Compound  Space group  System  Functional  Remark  Result
WMn2GaB4  Pmmm  -  PET-OMat-S (machine-learned potential)  -  bulk modulus B_0 214 GPa
TaReS2Se2  -  two-dimensional crystal  DFT (LDA)  doubtful  CBM depth below vacuum 4.79 eV
HfZr2STe5  Cm  -0.5% biaxial strain in the (001) plane  HSE06+D3(BJ)  -  calculated energy band gap 0.00 eV
WAs  I41md  in the WP lattice  rMS-RPBEl  -  DOS within ~0.2 eV of E_F 0.539 states/eV per atom; mean carrier speed at the Fermi energy 4.726 10⁵ m/s
Ti3AlC2  P63/mmc  -3% biaxial strain parallel to (11-20)  PET-MAD-S 1.6 (machine-learned potential)  -  elastic strain energy 26.94 meV/atom; direction-averaged in-plane stress σ_ip (positive for tension) -11.83 GPa
L10 CoPt  P4/mmm  -0.5% uniaxial strain along [001]  PET-OMat-S (machine-learned potential)  -  elastic strain energy 0.177 meV/atom; tension-positive uniaxial stress -0.835 GPa
Ta4Al2CN  P-3m1  -  DFT-r2SCAN  -  atomic volume 14.0 Å3/atom
C2Cl4N3P  Cmcm  -  M06-2X  -  calculated energy band gap 7.56 eV
CsAlTe2  Immm  at 2 GPa  DFT-r2SCAN  -  calculated energy band gap 1.76 eV
La3RuSn  Pm-3m  at 4 GPa  SCAN  -  atomic volume 29.8 Å3/atom
Mo3Ga4  Immm  -  PET-OMat-S (machine-learned potential)  without LO-TO splitting  ω_max(Γ) 253 cm⁻¹
UNiGa5  P4/mmm  -  DFT-PBEsol  not the ground state; doubtful  largest atomic spin magnetic moment 0.764 μ_B